First-principles data

At the r2SCAN meta-GGA level, LuNiSi$_3$ in No. 65 shows a minimum over directions of the r2SCAN phonon-limited resistivity ρ at room temperature of 16.50 μΩ·cm, a resistivity ratio of the least conductive to the most conductive direction at the r2SCAN level of 4.48, a phonon-limited resistivity at 77 K from the Ziman formula (r2SCAN) of 3.22 μΩ·cm, a temperature coefficient of the phonon-limited resistivity at room temperature in r2SCAN of 0.377 % per K, a Drude relaxation time at room temperature (r2SCAN) of 10.3 fs and a ħω_p (r²SCAN) of 4.42 eV.
According to r2SCAN+rVV10, TaNbS$_4$ in No. 164 has a spectral bandwidth of optical hyperbolicity of 0.30 eV, a CIELAB chroma of 21, a L* of 68, a color coordinate a* of 0.00, a CIELAB b* of 21 and a minimum plasma energy over polarizations of 1.85 eV.
At the DFT (PBEsol) level, SrCdTl2 in P4/mmm shows a calculated bandgap energy of 0.00 eV.
According to r2SCAN+rVV10, BaYCuS3 in Cmcm has a mass density of 4.69 g/cm^3, a signed distance to the hull of all other phases (positive above) of -62 meV per atom and an energy of cohesion of 5.33 eV/atom.
According to DFT (PBEsol), WMo$_4$Te$_4$Se$_6$ in No. 8 (remark: without LO-TO splitting) has a highest optical phonon frequency at Γ of 337 cm⁻¹.
According to r2SCAN+rVV10, Ag$_3$TaTe$_4$ in No. 215 has a static dielectric constant κ of 7.2.
At the r2SCAN+rVV10 level, KCu$_2$S$_2$ in No. 139 shows a minimum plasma energy over polarizations of 1.40 eV, a solar absorptance α$_s$ (flat surface) of 69 %, a LSPR quality factor −ε′/ε″ (λ = 1064 nm) of 2.26, a R(1064 nm) of 59 %, a visible light transmittance of a film 10 nm thick of 71 % and a ΔR between polarizations at 1064 nm of 78 points.
At the r2SCAN+rVV10 level, SnGeSe$_2$ in No. 26 shows a CBM effective mass of 0.35 m_0.
According to HSE06 with spin-orbit coupling, potassium palladium iodide (K₂PdI₄) in P4/mmm has an E$_g$,dir − E$_g$ (HSE06+SOC) of 0.28 eV and a decrease in the HSE06 bandgap on including SOC of 0.03 eV.
According to linear response in PBEsol, Nb$_2$CH in No. 156 has an electron-phonon coupling parameter λ$_{el}$-ph of 0.28.
At the full matrix elements in PBEsol, on HSE06's bands level, Mg$_3$ZnO$_4$ in No. 221 (carriers: electrons) shows a μ$_e$ from full e–ph matrix elements of 290 cm²/Vs.
At the r2SCAN+rVV10 level, Zn$_7$O$_6$Cl$_2$ in No. 115 shows a CBM effective mass of 0.33 m_0.
According to r2SCAN meta-GGA, Mo$_3$Re in No. 25 has a mass density of 12.64 g/cm^3, a signed distance to the hull of all other phases (positive above) of 61 meV per atom, an energy of cohesion of 6.06 eV/atom and a total DOS at the Fermi energy of 0.80 per eV per atom.
According to r2SCAN+rVV10, Lu$_2$CBr$_2$ in No. 166 has a hole effective mass in the heaviest direction of 16.9 m_0, an energy separation to the next band at the valence band maximum of 0.00 eV, a minimum CB to CB+1 separation ΔE$_{min}$ around the CBM of 3.39 eV, a closest approach in energy of the top valence band to the next lower band around the VBM of 0.00 eV, a splitting between the spin-up and spin-down conduction band minima of 0.00 eV and an energy separation between the VBM and the opposite-spin valence band edge of 0.00 eV.
According to r2SCAN+rVV10, RbTh2Se6 in Immm has a spectral bandwidth of optical hyperbolicity of 1.37 eV, a CIELAB chroma of 6, a L* of 52, a color coordinate a* of 6, a CIELAB b* of -2 and a minimum plasma energy over polarizations of 0.05 eV.
According to r2SCAN+rVV10, SnBr2 in Pnna has a net spin moment of 0.00 μ_B/atom.